Q: What does r2SCAN+rVV10 give for triclinic ordered GeS0.5Se1.5 in P-1 (remark: without LO-TO splitting)?
A: The highest-frequency Γ mode without LO–TO splitting is 334 cm-1.

Q: What does r²SCAN give for ε-Ag3Sn in Pmmn (+2% biaxial strain in the (001) plane, other dimensions held) (remark: without LO-TO splitting)?
A: The highest-frequency Γ mode without LO–TO splitting is 134 cm-1.

Task: estimate the SevenNet-l3i5+D3(BJ) (machine-learned potential) result for BaSbAsO6 in P312 (at 8 GPa) (remark: without LO-TO splitting).
Answer: highest-frequency Γ mode without LO–TO splitting 722 cm-1

Q: What does PBEsol give for orthorhombic Al2NP in Pmm2 (remark: without LO-TO splitting)?
A: The highest-frequency Γ mode without LO–TO splitting is 711 cm-1.